With r2SCAN+rVV10, we obtain for NbTeSe (space group P21/m) a shear modulus of 22 GPa and a Young's modulus of 55 GPa.